Computed values

| Crystal | System | Theory | Remark | Passivation reaction energy (negative if exothermic) exchanging atoms with black P and Si (Fermi level at mid-gap of Si) [eV] |
|---|---|---|---|---|
| a Si dangling bond (backed by two O and one Si) with P in place of the Si near the interface of SiO2 on Si(001) (model 2) | 0.9 Å into the amorphous SiO2 from interface 1 | HISS | one site in one model; the defect moves or rebonds away from this site; not checked against measurements | 2.12 |